First-principles data

the reaction O2* → 2 O* on Al-terminated RuAl(100) precovered with 16.7 O per nm², 1.07 nm² cell by RPBE//rev-vdW-DF2 (remark: the surface itself rearranges; the layer rearranges into a lower form than its reference; the layer has a lower arrangement that the search missed; the barrier may be too high, as the path starts above the reactants' lowest state; counts from the reactant's rearranged layer; the top may be too high, as its layer is in a higher form than the reactant's; no saddle was found on the path) => E_max(proposed path) − E(separately adsorbed products) 8.73 eV
H2* dissociation to 2 H* on N(CH3)2/Mo(110) at a coverage of 4.5 N(CH3)2/nm², slab area 1.12 × 10⁻¹⁴ cm² per cell by RPBE//rev-vdW-DF2 (remark: the layer rearranges into a higher form than its reference, and a lower one may exist; no saddle, as the path falls straight to the products) => E_max(proposed path) − E(separately adsorbed products) 1.37 eV, maximum energy along the proposed reaction path, relative to the gas-phase reactant 0.31 eV
O3* dissociation to O2* + O* on O/Ru(0001) with an initial coverage of 9.8 O atoms/nm², slab area 1.02 × 10⁻¹⁴ cm² per cell by optB88-vdW//rev-vdW-DF2 (remark: the same calculation in rev-vdW-DF2 missed its lab check on clean surfaces' barriers; no saddle was found on the path) => E_max(proposed path) − E(separately adsorbed products) 2.14 eV, maximum energy along the proposed reaction path, relative to the gas-phase reactant -2.68 eV